crystal, symmetry, functional, bulk elastic modulus [GPa]
Ga2AlPAs2, Pm, GFN1-xTB (tight binding), 57
Heusler LiAg₂In, -, r2SCAN meta-GGA, 70
orthorhombic B₂Al₃P₂As₃, #44, PET-MAD-S 1.6 (machine-learned potential), 91
Al2CO, R3m, SevenNet-l3i5 (machine-learned potential), 148
cubic KP₂, #227, SevenNet-0 (machine-learned potential), 89
hexagonal Sn₃Sb₄, #176, DFT-LDA, 19
MgBe2N2, P-3m1, CHGNet 0.3.0 (machine-learned potential), 178
Hg5S2Se2Te, R3m, Stillinger-Weber (force field), 54
Co3Pt2Ni3, P-4m2, EAM (force field), 200
trigonal HfZrNbN₃, #156, PET-OMAD-S (machine-learned potential), 259
Sc2ZrSiO7, Cm, SevenNet-l3i5 (machine-learned potential), 115
trigonal AlNbTe₂, #164, MACE-MPA-0 (machine-learned potential), 31